## 1T-VS$_2$, free-standing 2D crystal, 1 monolayer
r2SCAN+D3(BJ) results
cleaving energy: 0.50 J m-2

## Li$_2$PdIn (1 1 0) surface (space group No. 216), 4.5 Å thin film
CHGNet 0.3.0 (machine-learned potential) results
γ$_{surf}$: 0.39 J m-2

## ordered Sc$_{0.5}$Al$_{0.5}$N (space group No. 123)
PET-MAD-S 1.6 (machine-learned potential) results
cell volume per atom: 10.0 Å³/atom

## LiCl (space group Immm), neutral Cl vacancy, under -2% of biaxial strain in the (110) plane, 32-atom cell
r2SCAN meta-GGA results
cell spin magnetic moment: 1 μ_B
largest local spin magnetic moment μ$_{spin}$: 0.009 μ_B

## LiOH (space group No. 129), free-standing 2D crystal, 1 monolayer
r2SCAN+D3(BJ) results
IP: 5.44 eV

## Si$_3$CGe$_2$ (space group No. 156), V$_{\mathrm{Si}}^{0}$ defect (next to 4 Ge), relative to the pure elements, supercell of 24 atoms
DFT (PBEsol) results
remark: doubtful
defect formation energy: 1.02 eV

## MoIr (11$\bar{2}$0) surface (space group No. 187), 5.5 Å thin film
DFT-LDA results
mean NN distance: 2.579 angstrom
slab thickness between the outermost nuclei: 3.764 angstrom
minimum nearest-neighbour distance: 2.577 angstrom

## ordered Cd$_{0.5}$Zn$_{0.5}$Te (space group No. 156), In$_{\mathrm{Cd}}$ defect (site 3 of 3), 1 out of 9
DFT-LDA results
remark: doubtful: it includes the strain energy of another functional's geometry
substitutional energy: 1.02 eV

## Fe$_3$Ni$_2$ (0 1 0) surface (space group No. 69), 7.6 Å thin film
DFT (PBE) results
magnetization M: 1.87 μB per atom

## CuZnSSe (space group P3m1)
DFT (PBE) results
unit cell dimension a: 3.813 angstrom
unit-cell parameter c: 6.535 angstrom
density: 4.843 g/cm3
mean NN distance: 2.334 angstrom
minimum nearest-neighbour distance: 2.299 angstrom

## ordered K$_2$Se$_{0.5}$Te$_{0.5}$ (11$\bar{2}$0) surface (space group No. 166), 5.6 Å thin film
DFT (PBEsol) results
IP: 3.61 eV

## Ti$_5$NbC$_3$N$_3$ (space group No. 8), Se$_{\mathrm{N}}$ defect (next to 2 Nb and 4 Ti), x_Se = 11.1%
r2SCAN meta-GGA results
mean density of states in a window of roughly ±0.4 eV centred on E$_F$: 0.337 states/eV per atom

## InGaSe2 (space group R3m), sheet, 1 layer
HSE06@PBE results
remark: doubtful
IP: 6.49 eV

## Janus PtSSe (space group No. 156), free-standing 2D crystal, 2L
DFT-LDA results
cleaving energy: 0.44 J m-2

## Sn2GeSiO8 (space group Cmm2), neutral O vacancy (site 1 of 4), 24-atom cell
DFT (PBEsol) results
calculated largest energy gap near the Fermi level: 2.105 eV
calculated energy gap between occupied and unoccupied states: 2.105 eV

## CsCdBr3 (space group P63/mmc), Ag substituting for Cd, 1 in 6
DFT (PBEsol) results
substitutional energy: 2.03 eV

## WCTe (space group No. 36)
PBE+D3(BJ) results
remark: doubtful
b-axis lattice constant: 13.83 angstrom

## HfVO$_4$ (1 0 0) surface (space group No. 113), 4.7 Å thin film
WC results
remark: doubtful: it includes the strain energy of another functional's geometry
γ$_{surf}$: 1.14 J m-2

## SiO$_2$ (0 1 0) surface (space group No. 33), 10.6 Å thin film
DFT (PBEsol) results
IP: 8.01 eV
lab value: SiO2 (amorphous): ionisation energy = 9.4 eV

## LiSc (1 0 0) surface (space group No. 129), 4.8 Å thin film
DFT (PBEsol) results
mean NN distance: 2.951 angstrom
slab thickness between the outermost nuclei: 4.479 angstrom
minimum nearest-neighbour distance: 2.740 angstrom

## ordered Hf$_{0.5}$Ti$_{0.5}$O$_2$ (space group No. 31), Sb$_{\mathrm{Ti}}$ defect, 1 out of 4
r2SCAN meta-GGA results
remark: doubtful: it includes the strain energy of another functional's geometry
substitutional energy: 6.57 eV

## ordered AlAs$_{0.5}$Sb$_{0.5}$ (space group No. 156), As$_{\mathrm{Al}}^{0}$ defect (site 6 of 6), relative to the pure elements, supercell of 48 atoms
r2SCAN meta-GGA results
defect formation energy: 1.81 eV

## CsBiF6 (space group R-3), (11-20) surface, 4.0 Å film
DFT (PBE) results
remark: doubtful: it includes the strain energy of another functional's geometry
γ$_{surf}$: 0.08 J m-2

## ordered W$_{0.5}$Mo$_{0.5}$N (1 0 0) surface (space group No. 44), 7.2 Å thin film
DFT (PBE) results
electron work function: 4.43 eV